Computed values

cubic Be3Cr4Ru8Sn in Pm-3m | r2SCAN meta-GGA | near-Fermi-level density of states (DOS, window half-width ≈ 0.4 eV): 0.710 states/eV per atom | spin polarisation near the Fermi level: 45.66 % | polycrystalline shear modulus in the Voigt-Reuss-Hill approximation: 105.4 GPa | E_VRH: 275.4 GPa | maximum phonon frequency at Γ (simulation cell): 394.6 1/cm | maximum site-projected spin moment: 1.735 Bohr magnetons
Ta2NbMoB4 in Amm2 | GGA-PBEsol | near-Fermi-level density of states (DOS, window half-width ≈ 0.4 eV): 0.319 states/eV per atom